With rVV10, we obtain for a nanosheet of NbWSnS6 [#8] (layer number N = 1) a cleavage energy of 0.4 J/m2.

Calculations on a nanosheet of SnHfSe3 [#11] (layer number N = 1) with r²SCAN+rVV10 yield a cleavage energy of 0.3 J/m2.

With rVV10, we obtain for a nanosheet of ordered WS1.5Se0.5 [#7] (2-layer stack) a cleavage energy of 0.5 J/m2.

With rev-vdW-DF2, we obtain for a nanosheet of platinum disulfide [#166] (3-layer stack) a cleavage energy of 0.4 J/m2.